Simulation summary

According to r2SCAN+rVV10, (La, Nb)-codoped t-ZrO₂ (P42/nmc) with dopants on 3.12% and 3.12% of cation sites, respectively (relaxed lattice parameters and positions (zero stress), one Zr₃₀LaNbO₆₄ SQS, no configurational averaging) has a density of 6.103 g/cm³ and an effective polar phonon frequency of 206 cm-1.
At the r2SCAN+rVV10 level, wurtzite GaN alloyed with La at 33.3% of the cation sites ((0001) film, equibiaxial strain 0%, one SQS realization, cell contents Ga₃₂La₁₆N₄₈) shows a density of 6.301 g/cm³, an effective polar phonon frequency (perpendicular to c) of 364 cm-1 and an effective polar phonon frequency (along c) of 342 cm-1.
According to r2SCAN+rVV10, tetragonal (P42/nmc) ZrO2 with Sc on 6.25% of the cation sites, compensating vacancies on 1.56% of the O sites and uncompensated vacancies on 3.12% of the O sites (stress-free, one quasi-random Zr30Sc2O61 cell) has a density of 5.932 g/cm³ and an effective polar phonon frequency of 230 cm-1.
At the DFT-PBEsol level, randomly placed Rh vacancies in RhSi [P213] (6.2 per 100 lattice sites, or 12% of the Rh sites) shows a density of 7.84 g/cm³ and a volume change from the perfect crystal with as many sites (uncertain by 0.5 points or more) of -2.1 %.
At the rev-vdW-DF2 level, solid Li2(diglyme)(hfac)2(H2O) (crystalline molecular solid, P1̄, 2 formula units per primitive unit cell, crystallographic disorder removed in the model) shows a density of 1.620 g/cm³.
At the r2SCAN+rVV10 level, polar orthorhombic (Pca21) ZrO2 with Ti on 3.12% of the cation sites (stress-free, one quasi-random Zr31TiO64 cell) shows a density of 5.996 g/cm³ and an effective polar phonon frequency of 300 cm-1.
At the r2SCAN+rVV10 level, polar orthorhombic HfO₂ (space group 29) with cation-site Ba at 3.12% and compensating O vacancies on 1.56% of the O sublattice ((001) film, equibiaxial strain -3%, one SQS realization, cell contents Hf₃₁BaO₆₃) shows a density of 10.798 g/cm³ and an effective polar phonon frequency of 330 cm-1.
At the rev-vdW-DF2 level, solid Ti(C5Me5)(C7H15N2)(Me)2 (C7H15N2 has SMILES CCN=C[N-]C(C)(C)C) (molecular crystal, space group P21/c, 4 formula units per primitive cell, hypothetical packing copied from the Zr analogue, an ordered model of a disordered crystal) shows a density of 1.192 g/cm³ and a lattice constant along the unique axis of 11.595 Å.